C15 NbCr2 (Fd-3m) / BLYP / density of states N(E) averaged over approximately EF ± 0.4 eV 1.175 states/eV per atom
Pd3PtAu2Zn2 (I4mm) / PBEsol / density of states N(E) averaged over approximately EF ± 0.4 eV 0.333 states/eV per atom / E_mix (ref. Pd2AuZn and Pt2AuZn, both P4/mmm) -2.516 meV per atom